B1 Co1 Pt1 Y2 in P4/mmm, under biaxial strain of +3% in the (110) plane by MS-PBEl => volume 19.1 Å³ per atom
Al1 As4 Ga2 In1 in Pmm2, under biaxial strain of +1.6% in the (100) plane by PBEsol => volume 24.5 Å³ per atom
Ca2IrH5 in I4mm by HSE06 => volume 11.8 Å³ per atom
Al1 Au1 S2 in Pccm by LDA (remark: doubtful: it relaxed to a cell whose proportions differ from the given one's by over 8%) => volume 19.9 Å³ per atom
Al3 Ge1 Sr2 in R-3m by LDA => volume 21.6 Å³ per atom
F1 La1 O3 Te1 in P-1, uniaxial strain ∥ [100]: +0.5% by PBEsol => volume 19.3 Å³ per atom
Cd1 Se1 Te1 Zn1 in R3m by PBEsol => volume 28.0 Å³ per atom
ordered Mg0.75Zn0.25O in R-3m by PET-MAD-S 1.6+D3(BJ) (machine-learned potential) => volume 9.3 Å³ per atom